Simulation summary

Formula & Symmetry & System & Functional & Remark & Result \\
\hline
alpha-quartz silicon dioxide & - & interstitial Na atom adjacent to C substituting for O, ground-state configuration in each charge state & HSE06 & not checked against measurements & lowest principal value of the elastic dipole (positive if it expands the crystal) (charge -1, Fermi level at the valence band top) -0.1 eV; middle principal value of the elastic dipole (positive if it expands the crystal) (charge -1, Fermi level at the valence band top) 5.5 eV; highest principal value of the elastic dipole (positive if it expands the crystal) (charge -1, Fermi level at the valence band top) 8.8 eV \\
non-crystalline In-Ga oxide of metal composition In:Ga = 1:1 & - & O atom (neighbours Ga at 1.95 Å (which has 5 O), Ga at 2.11 Å (4 O), In at 2.18 Å (4 O), In at 2.32 Å (6 O); 2.69 Å from the defect) at an O vacancy with one H 3.1 Å away (charge 0; as H on metal; the missing O was bonded to 1 In and 2 Ga; the metals nearest to the vacant site are Ga at 1.9 Å, Ga at 2.2 Å, In at 2.2 Å, Ga at 2.6 Å and Ga at 3.5 Å) & LAK on r²SCAN geometries & a learned potential made the glass; it may ionize in a larger cell; this form is never the stable one in HSE06 & net s spin on the atom (in its PAW sphere) 0.013 electrons; net p spin on the atom (in its PAW sphere) 0.088 electrons \\
initially bare Ru(10-10), after adsorbing 4.4 N per nm² & - & 0.92 nm² cell & r²SCAN+rVV10 & from a provisional projection; r2SCAN+rVV10's magnetism here may be an artefact & mean ICOHP of the intact back bonds to Ru before the modification (surface Ru bonded to 1 N of the added atoms) -1.61 eV; mean ICOHP of the intact back bonds to Ru after the modification (surface Ru bonded to 1 N of the added atoms) -1.43 eV \\
hexagonal ZnO (P63mc) in which H substitutes for 1.39% of the O (dopant concentration 5.9×10²⁰ cm⁻³) & - & without spin-orbit coupling, periodic arrangement of neutral dopant atoms, undoped bulk r2SCAN cell dimensions & r²SCAN & the same calculation in HSE06 missed its lab check & calculated change in the band gap on doping (between the host-like band edges) 0.115 eV \\
cubic zinc telluride & - & interstitial H atom adjacent to P substituting for Te, ground-state configuration in each charge state & DD-r²SCAN & the pair may not be bound; not checked against measurements & relaxation volume (charge -2, Fermi level at the valence band top) -12.8 Å³; relaxation volume (charge -2, Fermi level at the conduction band bottom) -46.6 Å³; slope of the formation energy with tensile biaxial strain in the (001) plane (charge -2, Fermi level at the valence band top, minimum over orientations) 21 meV/%; slope of the formation energy with tensile biaxial strain in the (001) plane (charge -2, Fermi level at the valence band top, maximum over orientations) 50 meV/%; slope of the formation energy with tensile strain under uniaxial stress along [110] (charge -2, Fermi level at the valence band top, minimum over orientations) 6 meV/%; slope of the formation energy with tensile strain under uniaxial stress along [110] (charge -2, Fermi level at the valence band top, maximum over orientations) 31 meV/% \\
rock-salt magnesia & - & interstitial H atom, spin-polarized, total moment 0 μB at charge state +1 and 1 μB at charge state 0 & HISS & one charge is never the lowest (negative U); one vibration describes it poorly; such values missed their lab check & Huang Rhys factor (charge +1, from the geometry of charge 0) 23; effective phonon energy (charge +1, along the +1/0 configuration coordinate) 222 meV; effective phonon energy (charge 0, along the +1/0 configuration coordinate) 67 meV; emission width at 0 K (hole capture at charge 0) 0.68 eV \\
non-crystalline In-Ga oxide of metal composition In:Ga = 2:1 & - & Ga atom (bonded to 5 O at 1.86 to 2.35 Å), pristine structure from quench run 7 & r²SCAN with semicore states & such values missed their lab check; a learned potential made the glass & quadrupole coupling C_Q of ⁷¹Ga 21.1 MHz \\
bare Al(111) surface & - & ordered monolayer of the phosphonic acid C18H39O3P (R-PO(OH)2 → RPO3H* + ½ H2, R = octadecyl), 1-molecule cell, 3.63 molecules/nm² & rev-vdW-DF2 & not checked against measurements; a thicker slab binds a little more weakly & reaction energy per molecule (from the uncoated surface and the gas, negative if favourable) -3.96 eV; reaction energy per area (from the uncoated surface and the gas, negative if favourable) -14.4 eV/nm² \\
non-crystalline In-Ga oxide of metal composition In:Ga = 1:5 & - & O atom (bonded to 1 In and 2 Ga; 2.17 Å from the defect) at an O vacancy (charge 0; the missing O was bonded to 1 In and 2 Ga; nearest metals Ga at 1.3 Å, Ga at 1.8 Å, In at 2.4 Å, Ga at 3.3 Å and Ga at 3.6 Å) & r²SCAN & such values missed their lab check; a learned potential made the glass & quadrupole coupling C_Q of ¹⁷O 5.91 MHz; field-gradient asymmetry η 0.75 \\
bare RuO2(110) & - & ordered monolayer of the amine C12H27N (R-NH2 → RNH2*, R = dodecyl), 3.4 molecules per nm², 2 per cell & BEEF-vdW on rev-vdW-DF2 geometries & not checked against measurements; r2SCAN+rVV10's magnetism here may be an artefact; without spin, though the layer may be magnetic & reaction energy per molecule (from the uncoated surface and the gas, negative if favourable) -2.11 eV \\
Ni$_{2}$Al$_{3}$ & P$\bar{3}$m1 & Y diffusing by the vacancy mechanism, replacing nickel, with a nickel-site vacancy as its partner & r²SCAN & - & magnetic moment of Y (at the transition state) 0 μB; relaxation volume (at the transition state) 10.6 Å³; shortest Y-Al distance (at the transition state) 2.84 Å; shortest Y-Ni distance (at the transition state) 2.86 Å \\
reaction cyclo[CH(SiH)CHCHCHCH]* → cyclo[CH(Si)CHCHCHCH]* + H* on Si-terminated Mo$_{5}$Si$_{3}$(110) & - & - & optB88-vdW//rev-vdW-DF2 & the same calculation in rev-vdW-DF2 missed its lab check & activation barrier from the adsorbed reactant 0.73 eV \\
ordered GeSe$_{0.25}$S$_{0.75}$ & P$\bar{1}$ & Re substituting for Ge, ordered alloy, 2i site coordinated by 2 S and 1 Se, mean distance 2.48 Å & HSE06 & spin-orbit coupling matters here, and is left out; less sure for a partly filled d or f shell & transition level above valence band (+1/0) 0.34 eV; transition level below conduction band (+1/0) 1.30 eV; transition level above valence band (0/-1) 0.71 eV; transition level below conduction band (0/-1) 0.92 eV \\
rhombohedral yttrium oxyfluoride & R$\bar{3}$m & Ca substituting for Y & HSE06 & this charge state isn't settled & distance from the Ca atom to its nearest neighbour, F (charge +3) 2.16 Å; displacement of the Ca atom from the lattice site (charge +3) 0.60 Å \\
fluorine substituting for oxygen in amorphous indium gallium zinc oxide (In:Ga:Zn = 1:3:6) & - & 4-fold O site, pre-defect distances 1.87/1.95 Å to Ga and 1.99/2.33 Å to Zn & HISS & a learned potential made the glass; not checked against measurements; one site in one model & Fermi level, counted upwards from the conduction band minimum, at which the ion takes two electrons and parts into a neutral O vacancy and a distant ion (charge +1) 0.12 eV \\
HCl-modified H-Si(111) (originally one H on each top Si, 3.5 HCl/nm² added) & - & recoil ejection of H from the surface, single recoil event of 4.468 eV, H knocked outward at 0° to the surface normal, starting 0.20 Å below the highest atom, 1 H-Si bond to the substrate, 1.15 nm² supercell at 0 K & r²SCAN molecular dynamics & - & magnetic moment within the H's atomic spheres (at 1.88 fs) 0.00 μB; magnetic moment within the H's atomic spheres (at 4.04 fs) 0.00 μB; magnetic moment within the H's atomic spheres (at 6.77 fs) 0.23 μB; magnetic moment within the H's atomic spheres (at 10.32 fs) 0.32 μB; magnetic moment within the H's atomic spheres (at 16.21 fs) 0.36 μB \\
alpha-Al2O3 & R-3c & Pd on Al's site, charge -2, spin 1/2, about C1 symmetry, nucleus: Pd with 6 O at 2.07 to 2.43 Å, part of the defect and with the most spin & HSE06 & transition-metal guests' couplings missed their lab check; the orbital term is left out, and may be large & principal ¹⁰⁵Pd hyperfine value (smallest in size) 16.4 MHz; principal ¹⁰⁵Pd hyperfine value (middle in size) 125 MHz; principal ¹⁰⁵Pd hyperfine value (largest in size) 174 MHz; core-polarization part of the isotropic ¹⁰⁵Pd hyperfine coupling 26.5 MHz \\
a-InGaZnO$_{4}$ with 6.9 surface OH sites per nm² & - & band of the Ga-O stretch of O bonded to two Ga and In (mixed with the In-O stretch of O bonded to two Ga and In; one mode per cell) at the reacting site after the step O-GaMe2* + H2O → O-GaMe(OH)* + CH4 (earlier: GaMe3 binds at O-H and loses Me as CH4), lateral cell size 1.2 nm² & PBEsol & one small patch, and a learned potential made the glass; the product may have lower forms & mean length of the stretching bonds 1.885 Å \\
P on W's site in amorphous W2C & - & mean over sites & r²SCAN & a learned potential made the glass & Bader charge of P -0.60 e; Bader volume of P 14.7 Å³; magnetic moment of P 0 μB; distance from P to its nearest atom 2.26 Å \\
rutile SnO2 & P42/mnm & Al on Sn's site, neutral, 1 unpaired electron, averaged over directions & r²SCAN + T-matrix and Boltzmann transport & this method missed its lab check; leaves out scattering by the defect's spin or reorientation; sensitive to a small gap between the defect's levels & lattice thermal conductivity at 300 K (1e17 defects/cm³) 47.1 W/(m K); lattice thermal conductivity at 300 K (1e18 defects/cm³) 46.9 W/(m K); lattice thermal conductivity at 300 K (1e19 defects/cm³) 44.6 W/(m K); lattice thermal conductivity at 300 K (1e20 defects/cm³) 32.2 W/(m K); lattice thermal conductivity at 300 K (1e21 defects/cm³) 13.6 W/(m K) \\
a single Pb adatom on Rh(111) & - & - & RPBE & the same calculation in r2SCAN+rVV10 missed its lab check on metal adatoms & adsorption energy from the free atom (negative if bound) -3.745 eV \\
acidic Zr–N hydrolysis of ZrF$_{3}$-NH$_{2}$ (oxidized Zr nitride surface cluster) with H$_{3}$O⁺(aq) & - & 1 M etchant, +3 explicit H2O, hydrolytic cleavage & LC-ωPBE-D3(BJ)/SMD//B3LYP-D4 & this method missed its lab check; the change with temperature is unreliable; the metal has fewer neighbors than in many solids, so may react far more easily than its film; the metal may hold too few waters; ωB97M-V's barriers on metals are below measured ones & log10 of the Eyring rate per bond in s⁻¹ (80 °C, 1 mol/L of etchant) 5.8; log10 of the Eyring rate per bond in s⁻¹ (160 °C, 1 mol/L of etchant) 7.3 \\
rutile titania & - & Ir substituting for Ti, spin-polarized, total moment 2 μB at charge state +3 and 3 μB at charge state +2 & HSE06 & the spin is unsure; depends on the cell's size; the host itself traps this carrier about as well & transition level above valence band (+3/+2) 0.41 eV; transition level below conduction band (+3/+2) 3.01 eV \\
elementary step Al(CH$_{3}$)$_{3}$F* → Al(CH$_{3}$)$_{3}$* + F* at the Al/Ru-terminated (110) surface of RuAl & - & - & RPBE//rev-vdW-DF2 & a bond is so stretched that an adsorbate may be little more than its pieces; only an estimate, as no saddle converged & activation barrier from the adsorbed reactant 0.17 eV \\
initially bare diamond(100), with symmetric dimers (2×1), after adsorbing 15.8 HF per nm² & - & removal of one surface atom as CF2(g), 1.01 nm² cell & rev-vdW-DF2//r²SCAN+rVV10 & not checked against measurements; an upper bound; r2SCAN+rVV10's magnetism here may be an artefact & removal energy (at the easiest site found, with any ligands taken from the surface) 5.68 eV \\
β-gallium(III) oxide & - & Zn substituting for Ga adjacent to C substituting for O, charge 0, spin 1/2, on the Ga site with 4 O at a mean 1.84 Å and the O site with 3 Ga at a mean 1.87 Å, about C1 symmetry, nucleus: Ga with 3 O at 1.84 to 1.88 Å and 1 C at 1.99 Å, 1.99 Å from the atom with the most spin & HSE06 & the isotropic part lacks core polarization & principal ⁶⁹Ga hyperfine value (smallest in size) 7.74 MHz; principal ⁶⁹Ga hyperfine value (middle in size) -26.4 MHz; principal ⁶⁹Ga hyperfine value (largest in size) -29.2 MHz \\
amorphous oxide with a metal composition of In:Ga:Zn = 1:4:1 & - & O atom (bonded to 2 Ga and 1 Zn; 3.05 Å from the defect) at an O vacancy (charge +2; the missing O was bonded to 3 Ga; nearest metals Ga at 2.3 Å, Ga at 2.3 Å, Ga at 2.9 Å, Zn at 3.0 Å and Ga at 3.0 Å) & r²SCAN & such values missed their lab check; a learned potential made the glass; includes a lasting rearrangement of the glass & quadrupole coupling C_Q of ¹⁷O 4.69 MHz; field-gradient asymmetry η 0.71 \\
molecular O$_{2}$ at an interstitial site in a-Ga-Zn-O (Ga:Zn atomic ratio 1:5) & - & - & HSE06 (relaxed in HSE06) & a learned potential made the glass; not checked against measurements; it may sooner change its charge at most sites; a lower hop is often missed; one hop doesn't show how mobile it is & standard deviation over sites beside voids of the lowest single-hop barrier (charge 0, O2 moves to another place) 0.45 eV \\
aqueous conversion of [TeO2(C2H3O2)(OH)3]²⁻ (octahedral, singlet, ligand bound by 1 carboxyl O) to [TeO3(C2H3O2)(OH)]²⁻ (trigonal bipyramidal, singlet, ligand bound by 1 carboxyl O) & - & balanced by liquid water; ligand, in any protonation state: acetate & r²SCAN-D4/SMD//B3LYP-D4 with no outer waters & not checked against measurements & standard Gibbs energy change at 25 °C 17.4 kJ/mol \\
tantalum mononitride & P$\bar{6}$2m & vanadium substituting for Ta, most favorable crystallographically distinct site, rich conditions limited only by the pure elements or spontaneous vacancies, no other intermetallics or compounds included & RPBE on r²SCAN geometries & not checked against measurements; may not be converged with the cell's size & solution energy (Ta-rich, V from bulk V) 0.34 eV; solution energy (N-rich, V from bulk V) -1.62 eV \\
clean Cu(111) surface & - & C atom (in C10H14CuO4; bonded to H, 2 C and Cu) of the adsorbed product of the step Cu(acac)2 → Cu(acac)* + acac*, adsorbed at a surface density of 1.14 × 10¹⁴ per cm² & PBEsol ΔSCF on r²SCAN+rVV10 geometries & its lab check passed, but had no case like this; the product may have lower forms & core-level C 1s binding energy (from the Fermi level, calibrated to one measured line) 284.16 eV \\
IrAl & Pm$\bar{3}$m & random distribution of F on the Ir sublattice, concentration 24% on the iridium sublattice, 11.8 per 100 sites overall, frozen ions, orientationally averaged & LDA + Kubo-Greenwood on PBEsol geometries & spin-orbit coupling, which is left out, would probably raise it; the lattice partly rebuilt itself on relaxing; not fully relaxed & residual resistivity 175 μΩ cm; residual resistivity per defect concentration 15 μΩ cm per % of sites \\